O<sub>8</sub>V<sub>3</sub>Zn<sub>2</sub> in P1 (at 600 kelvin) was studied in r2SCAN+U, where its intragrain lattice thermal conductivity along a for a grain size of 100 nm equals 3.4 W/m-K, its κ<sub>L</sub> along b in a single 100 nm grain equals 2.5 W/m-K and its lattice thermal conductivity κ<sub>L</sub> of an individual 100 nm crystallite along the c axis equals 3.4 W/m-K.
Br<sub>4</sub>CrLi in P2/m (at 300 kelvin) was studied in r2SCAN+U+rVV10, where its intragrain lattice thermal conductivity along a for a grain size of 100 nm equals 0.55 W/m-K, its κ<sub>L</sub> along b in a single 100 nm grain equals 4.3 W/m-K and its lattice thermal conductivity κ<sub>L</sub> of an individual 100 nm crystallite along the c axis equals 1.7 W/m-K.
GaLaOS<sub>2</sub> in Pbcm (at 300 kelvin) was studied in DFT-r2SCAN, where its intragrain lattice thermal conductivity along a for a grain size of 100 nm equals 1.7 W/m-K, its κ<sub>L</sub> along b in a single 100 nm grain equals 1.9 W/m-K and its lattice thermal conductivity κ<sub>L</sub> of an individual 100 nm crystallite along the c axis equals 2.5 W/m-K.
Within DFT-r2SCAN, SrDy2O4 in Pnma (at 300 K) is found to have an intragrain lattice thermal conductivity along a for a grain size of 100 nm of 2.1 W/m-K, a κ<sub>L</sub> along b in a single 100 nm grain of 5.5 W/m-K and a lattice thermal conductivity κ<sub>L</sub> of an individual 100 nm crystallite along the c axis of 2.1 W/m-K.
AlCu<sub>2</sub>InS<sub>3</sub>Se in P1 (at 300 kelvin) was studied in DFT-r2SCAN, where its intragrain lattice thermal conductivity along a for a grain size of 100 nm equals 2.4 W/m-K, its κ<sub>L</sub> along b in a single 100 nm grain equals 2.3 W/m-K and its lattice thermal conductivity κ<sub>L</sub> of an individual 100 nm crystallite along the c axis equals 2.3 W/m-K.
Within r2SCAN+rVV10, BaCaOSb<sub>2</sub>Sr<sub>2</sub> in I4mm (at 600 kelvin) is found to have an intragrain lattice thermal conductivity along a for a grain size of 100 nm of 1.1 W/m-K, a κ<sub>L</sub> along b in a single 100 nm grain of 1.1 W/m-K and a lattice thermal conductivity κ<sub>L</sub> of an individual 100 nm crystallite along the c axis of 0.43 W/m-K.
Within DFT-r2SCAN, Ag<sub>2</sub>B<sub>2</sub>S<sub>3</sub>Se in C2 (at 300 kelvin) is found to have an intragrain lattice thermal conductivity along a for a grain size of 100 nm of 1.3 W/m-K, a κ<sub>L</sub> along b in a single 100 nm grain of 1.3 W/m-K and a lattice thermal conductivity κ<sub>L</sub> of an individual 100 nm crystallite along the c axis of 1.3 W/m-K.
AgMg2GaSe4 in I-42m (at 300 K) was studied in r2SCAN+rVV10, where its intragrain lattice thermal conductivity along a for a grain size of 100 nm equals 1.5 W/m-K, its κ<sub>L</sub> along b in a single 100 nm grain equals 1.5 W/m-K and its lattice thermal conductivity κ<sub>L</sub> of an individual 100 nm crystallite along the c axis equals 1.4 W/m-K.
BeO (beryllium oxide) in P6<sub>3</sub>/m (at 300 kelvin) was studied in DFT-r2SCAN, where its intragrain lattice thermal conductivity along a for a grain size of 100 nm equals 20 W/m-K, its κ<sub>L</sub> along b in a single 100 nm grain equals 20 W/m-K and its lattice thermal conductivity κ<sub>L</sub> of an individual 100 nm crystallite along the c axis equals 66 W/m-K.
Within DFT-r2SCAN, AlB<sub>3</sub>O<sub>7</sub>Sr in Cmme (at 300 kelvin) is found to have an intragrain lattice thermal conductivity along a for a grain size of 100 nm of 8.1 W/m-K, a κ<sub>L</sub> along b in a single 100 nm grain of 7.4 W/m-K and a lattice thermal conductivity κ<sub>L</sub> of an individual 100 nm crystallite along the c axis of 7.3 W/m-K.
Ca<sub>5</sub>O<sub>15</sub>Ta<sub>4</sub> in P-3c1 (at 600 kelvin) was studied in DFT-r2SCAN, where its intragrain lattice thermal conductivity along a for a grain size of 100 nm equals 2.1 W/m-K, its κ<sub>L</sub> along b in a single 100 nm grain equals 2.1 W/m-K and its lattice thermal conductivity κ<sub>L</sub> of an individual 100 nm crystallite along the c axis equals 1.7 W/m-K.
BaPdTeO6 in P312 (at 300 K) was studied in DFT-r2SCAN, where its intragrain lattice thermal conductivity along a for a grain size of 100 nm equals 7.5 W/m-K, its κ<sub>L</sub> along b in a single 100 nm grain equals 7.5 W/m-K and its lattice thermal conductivity κ<sub>L</sub> of an individual 100 nm crystallite along the c axis equals 2.9 W/m-K.